| compound | space group | case | functional | remark | result |
|---|---|---|---|---|---|
| monoclinic hafnium(IV) oxide | - | H_i-N_i, net magnetization 1 μB (q = -1), 0 μB (q = -2), metastable geometry for q = -2 | HSE06 + one-dimensional multiphonon theory | one charge is never the lowest (negative U); the same atoms are lower as another defect; other routes probably dominate; depends on where the coupling is taken; such values missed their lab check badly, and real capture can be far faster | direct multiphonon-emission cross section for conduction-band electron capture at 300 K, q = -1 1.9e-20 cm²; direct multiphonon-emission cross section for conduction-band electron capture at 150 K, q = -1 9.5e-22 cm²; direct multiphonon-emission cross section for conduction-band electron capture at 450 K, q = -1 1.1e-19 cm²; electron capture coefficient C_n at 300 K by direct multiphonon capture, initial charge state -1 1.8e-13 cm³/s; E_σ for electron capture near 300 K, initial charge state q = -1 0.12 eV |
| hafnium metal (Hf) | P6_3/mmc | I_1 stacking fault on (0001), in-plane biaxial strain of +2% (positive = tensile) | PBEsol on r2SCAN geometries | not checked against measurements | fault energy per unit area 200 mJ/m² |
| In on Se's site in free-standing monolayer 2H-WSe2 | - | - | dielectric-dependent range-separated hybrid r2SCAN | such values missed their lab check | (+/0) level relative to the valence band maximum 0.88 eV; donor ionization energy (+/0) 1.70 eV; charge-state transition energy E(+1/0) on the absolute vacuum scale -4.89 eV; acceptor ionization energy (0/-) 1.86 eV; (0/-) level's depth below the conduction band minimum 0.72 eV; charge-state transition energy E(0/-1) on the absolute vacuum scale -3.91 eV |
| carbon (C) | Fd-3m | glide on (111) with slip vector 1/2[1-10], shuffle plane, p-type with a carrier density of 2×10²⁰ cm⁻³ | PBEsol on r2SCAN geometries | not checked against measurements | unstable stacking fault energy γ_usf with relaxation only normal to the slip plane 9655 mJ/m² |
| vanadium zinc nitride (V3Zn2N) | P4_132 | crystal structure from r2SCAN | DFT (PBEsol) | - | specific Sharvin conductance, (001) plane 0.184 ×10¹⁵ S/m²; specific Sharvin conductance, (110) plane 0.178 ×10¹⁵ S/m²; specific Sharvin conductance, (111) plane 0.181 ×10¹⁵ S/m² |
| Ga2O3 in the amorphous state | - | O atom (bonded to 3 Ga; 3.80 Å from the defect) at interstitial H (charge +1; as a hydroxyl; nearest metals Ga at 2.4 Å, Ga at 2.5 Å, Ga at 2.7 Å, Ga at 3.1 Å and Ga at 3.3 Å) | HSE06 on r2SCAN geometries | such values missed their lab check; a learned potential made the glass; includes a lasting rearrangement of the glass | ¹⁷O C_Q 5.90 MHz |
| wurtzite-type AlN with scandium on 25% of the cation sites, filling adjoining basal planes sequentially | - | fully relaxed Al36Sc12N48 supercell, single-domain | r2SCAN+rVV10 | - | piezoelectric stress coefficient e33 1.40 C m⁻²; piezoelectric stress coefficient e31 -0.48 C m⁻²; piezoelectric stress coefficient e15 -0.44 C m⁻²; e31,f -1.02 C m⁻² |
| orthorhombic antipolar ZrO2 (space group No. 61, Pbca) containing titanium on 6.25% of its cation sites | - | in-plane lattice fixed to the polar phase's (111) plane at -2% biaxial strain, most stable orientation of this phase, one Zr30Ti2O64 special quasirandom structure | r2SCAN+rVV10 | - | mean Bader net atomic charge on titanium 2.36 e; mean Bader net atomic charge on zirconium 2.69 e; mean Bader net atomic charge on oxygen -1.33 e |